Formula; Space group; Functional; Remark; Highest zone-center phonon frequency [cm-1]
Zr3MoRu2; P4/mmm; PBEsol; without LO-TO splitting; 262
Ca2Cd2AsS2Cl; Imm2; PET-MAD-S 1.6 (machine-learned potential); without LO-TO splitting; 365